Computed values

With RPBE ΔSCF on r2SCAN+rVV10 geometries, we obtain for a surface Ru atom (bonded to H and 9 Ru; level with the adsorbate-free surface's top heavy atom) beside intact adsorbed SiH3(NiPr2) on clean (0001) surface of ruthenium (at a coverage of 0.99/nm²) (remark: its lab check passed, but had no case like this; at best metastable, as a reacted form is lower) a core-level Ru 3d5/2 binding energy (from the Fermi level, calibrated to one measured line) of 279.67 eV and a core-level Ru 3d5/2 binding-energy shift (relative to the substrate's own line) of -0.33 eV.